Y4C2Se (space group R-3m) by rev-vdW-DF2 => volume 21.5 Å³ per atom
LiThCu4 (space group F-43m) by DFT-r2SCAN => shear modulus 38 GPa, Young's modulus 102 GPa